Computed values

thermal ALD of CoSi₂ on Si-terminated CoSi₂(111) using Co(CO)₃(NO), SiH₄ and H₂ in sequence, doses: 10 Pa for 2 s then 100 Pa for 10 s then 100 Pa for 10 s, with 5 s purges by a mean-field microkinetic model on rev-vdW-DF2 (worse than guessing on published processes) (remark: this model missed its lab check; the model has no sink for the precursor's carbon, so any that stays limits growth; no growth of CoSi2, with solid SiO2 favoured; that may be false, as this functional puts deposition too far uphill) => net Co growth per cycle (100 °C) 0.00 atoms/nm², net Si growth per cycle (100 °C) 0.00 atoms/nm², net Co growth per cycle (200 °C) 0.00 atoms/nm², net Si growth per cycle (200 °C) 0.00 atoms/nm², net Co growth per cycle (300 °C) 0.11 atoms/nm², net Si growth per cycle (300 °C) 0.22 atoms/nm²